First-principles data

When diamond (100) surface, initially bare with (2×1) symmetric dimers, with 7.9 × 10¹⁴ O atoms/cm² adsorbed (1.01 nm² surface cell) is calculated with r²SCAN+rVV10 (remark: a rebuilt layer, which a real surface needn't reach; r2SCAN+rVV10's magnetism here may be an artefact; this method missed its lab check on level shifts), the ΔV_vac relative to the unmodified surface, referenced to the bulk-like potential in the slab interior is 1.90 eV.
We ran RPBE//r²SCAN+rVV10 on initially bare amorphous Al2O3, after replacing 5.4 O per nm² by 2 Br each (1.11 nm² cell) (remark: a rebuilt layer, which a real surface needn't reach; one patch of a glass that a learned potential made; the slab may be too thin) and found that its ΔV_vac relative to the unmodified surface, referenced to the bulk-like potential in the slab interior is 1.36 eV.
When initially bare 4H-SiC(11-20), after adsorbing 0.9 HCl per nm² (1.07 nm² cell) is calculated with HSE06//r²SCAN+rVV10 (remark: r2SCAN+rVV10 missed its lab check on level shifts), the ΔV_vac relative to the unmodified surface, referenced to the bulk-like potential in the slab interior is 0.09 eV.
When HF-loaded (3.8 per nm²) GaN(0001) with 75 % F coverage relative to top-layer Ga (1.05 nm² surface cell) is calculated with HSE06//r²SCAN+rVV10 (remark: a rebuilt layer, which a real surface needn't reach; the polar slab has an unscreened field), the ΔV_vac relative to the unmodified surface, referenced to the bulk-like potential in the slab interior is -0.72 eV.